compound & case & method & remark & result \\
\hline
cubic Y$_{2}$O$_{3}$ & pair made of substitutional Si on the Y site and substitutional Ca on the Y site, -1 charge state, spin-1/2, at Y sites with 6 and 6 O neighbors at average distances of 2.28 and 2.28 Å respectively, near-C1 symmetry & DD-PBE0 on HSE06 geometries & this charge is never the stable one & spin population summed over all Ca atoms 0.00 electrons; spin population summed over all O atoms 0.38 electrons; spin population summed over all Si atoms 0.01 electrons; spin population summed over all Y atoms 0.61 electrons \\
rutile (TiO$_{2}$) & substitutional Ir on the Ti site, charge +3, spin 1, about D2h symmetry, nucleus: O with 3 Ti at 1.93 to 2.01 Å, 3.5 Å from the atom with the most spin, mean of 4 alike & DD-PBE0 on HSE06 geometries & the ground state is unsure; the sign means little, as η is near 1 & ¹⁷O quadrupole coupling constant -1.29 MHz \\
Ge(111):H (1 H per top Ge) & etch step Br2(g) → Br (on a further Ge) + Br (on a further Ge), with the surface's Ge-Ge and Ge-Ge parted, and Ge-H formed (the first reaction of Br2 near the Ge-Ge back bond of (*Ge)GeBr3), in-plane cell area of 1.25 nm² & r2SCAN+rVV10 & its k-points omit Γ, so the gap may be too wide & pre-reaction highest occupied energy level of the slab with respect to vacuum -5.29 eV; lowest unoccupied level of the slab relative to the vacuum level before reaction -3.80 eV \\
wurtzite AlN & substitutional Re on the Al site, charge -1, spin 5/2, about C3v symmetry, nucleus: Al with 4 N at 1.88 to 1.90 Å, 5.3 Å from the atom with the most spin, mean of 6 alike & hybrid DFT (HSE06) & the isotropic part lacks core polarization & ²⁷Al isotropic hyperfine coupling constant 1.42 MHz; ²⁷Al dipolar hyperfine coupling b (A$_{∥}$ = a$_{iso}$ + 2b) 0.19 MHz \\
amorphous ternary oxide containing gallium and zinc in a mole ratio of 2 to 1 & without defects & LAK ΔSCF on r2SCAN geometries & such values missed their lab check; a learned potential made the glass & ΔΔE_B(O 1s − Ga 2p), site mean, relative to crystalline β-Ga$_{2}$O$_{3}$, averaged over 8 quenched samples -0.06 eV; Δ⟨E$_{B}$(O 1s) − E$_{B}$(Ga 2p)⟩ relative to crystalline β-Ga$_{2}$O$_{3}$, minimum of 8 quenched samples -0.14 eV; highest value over 8 quenched samples of the change in the mean O 1s less Ga 2p binding-energy difference relative to crystalline β-Ga$_{2}$O$_{3}$ -0.01 eV; 1 × standard deviation of the change in the average binding-energy difference, O 1s minus Ga 2p, over 8 melt-quenched models 0.04 eV; sample-averaged shift (8 quenched samples) in the mean O 1s minus Zn 2p binding-energy difference, referenced to crystalline ZnO -0.02 eV; shift of the mean BE(O 1s) − BE(Zn 2p) versus crystalline ZnO, minimum over 8 quenched samples -0.12 eV \\
Ti-O bond-breaking reaction in aqueous etching of Ti silicate by the F⁻ ion (cluster model Ti(OSiH$_{3}$)$_{2}$(OH)-OSiH$_{3}$) & 3 added explicit waters, c(etchant) = 1 mol/L, via initial addition of the new group to the metal & B3LYP-D4/C-PCM & this method missed its lab check; the metal has fewer neighbors than in many solids, so may react far more easily than its film; the metal may hold too few waters; ωB97M-V's barriers on metals are below measured ones; forms with a further bridge, which can be much lower, were left out & ΔG at 25 °C from the lower to the upper of the two points defining the ωB97M-V barrier 18.2 kJ/mol \\
Se vacancy with added NH near the interface of amorphous HfO2 on monolayer WSe2 & d = 1.6 Å from interface 1 into ML WSe$_{2}$ & HISS & one site in one model; one charge is only metastable; the same calculation in HSE06 missed its lab check & E(0/-1) − E$_{v}$, 1L-WSe$_{2}$ 2.04 eV \\
m-ZrO$_{2}$ & substitutional vanadium on the Zr site, energetically preferred configuration in each charge state & DD-r2SCAN & the supercell may bias an open shell's anisotropy; not checked against measurements & minimum principal component of the elastic dipole tensor, charge state -1, Fermi level at the valence band maximum (positive for expansion) -7.7 eV; elastic dipole P$_{mid}$ (intermediate eigenvalue, positive for outward expansion of the crystal), charge -1, E$_{F}$ = VBM -5.4 eV; largest principal value of the elastic dipole tensor in charge state -1 with the Fermi level at the VBM (positive for lattice expansion) -0.7 eV \\